Calculated properties

Sc₅Pd₄Au [P4/mmm, #123] by r2SCAN => lattice constant a 3.287 Å, lattice constant c 16.84 Å
AcCN₂F [P2₁/m, #11], (010) facet, film thickness 10.3 Å by PBEsol => electron affinity 1.15 eV
PdPt₃Te₈ [R3̄, #148] by SCAN (remark: doubtful: it includes the strain energy of another functional's geometry) => energy of formation -0.36 eV/atom
Pb₅SSe₂Te₂ [C2/m, #12], (010) facet, film thickness 6.6 Å by HSE06 => electron affinity 4.23 eV